| Compound | Space group | Functional | Remark | Result |
|---|---|---|---|---|
| Ni3Se2(10-11) [R32]/C(111) [Fd-3m] | - | r2SCAN+rVV10 with HSE06 band edges | this method failed a lab check: a barrier's change between two metals on one substrate | electron barrier 4.06 eV; hole barrier 1.25 eV |
| CsK2LuNb2O8 (0001) | P-3, trigonal | r2SCAN | may be polar | surface energy 0.79 J/m2 |